r2SCAN gives orthorhombic Mg2P3Ru5 in Cmc21 a Ru 4d contribution to N(EF) in states per eV per Ru atom of 0.58 and a P 3p contribution to N(EF) in states per eV per P atom of 0.11.